- bare W(110), reaction [C4H9S]* + AlMe2(OiPr) → Me* + [C4H9S]AlMe(OiPr) (AlMe2(OiPr) = isopropoxodimethylaluminium) at a full inhibitor layer of butanethiol (bound by BuSH → C4H9S* + ½ H2; 6.1 per nm²), less one molecule per cell,, 1.48 nm² cell, gas at 10 Pa: transition-state theory on r2SCAN+rVV10 (remark: not checked against measurements; from a constrained structure, not a true saddle; the reference layer relaxed to a lower form; with estimated vibrations) log10 of the prefactor of the reaction from the adsorbed state in s⁻¹ at 250 °C 10.7, log10 of the rate constant from the adsorbed state in s⁻¹ at 250 °C 3.5
- clean TiN(100), reaction TiI4 → TiI3* + I* at a full inhibitor layer of aniline (bound by aniline → C6H6N* + ½ H2; 4.5 per nm²), A = 1.78 nm², P = 10 Pa: transition-state theory on r2SCAN+rVV10 (remark: not checked against measurements; an unconfirmed saddle; with estimated vibrations) log10 of the prefactor of the reaction from the adsorbed state in s⁻¹ at 400 °C 12.3, log10 of the rate constant from the adsorbed state in s⁻¹ at 400 °C -2.0